Computed values

Ba$_{2}$Sc$_{2}$Sn$_{2}$O [I4/mmm] was studied in r²SCAN, where its spectral reflectance R(λ) at 450 nm equals 37 %, its spectral reflectance R(λ) at 550 nm equals 41 %, its spectral reflectance R(λ) at 633 nm equals 36 % and its spectral reflectance R(λ) at 650 nm equals 38 %.
BaCd$_{2}$ [Imma] was studied in r²SCAN, where its spectral reflectance R(λ) at 450 nm equals 52 %, its spectral reflectance R(λ) at 550 nm equals 59 %, its spectral reflectance R(λ) at 633 nm equals 61 % and its spectral reflectance R(λ) at 650 nm equals 60 %.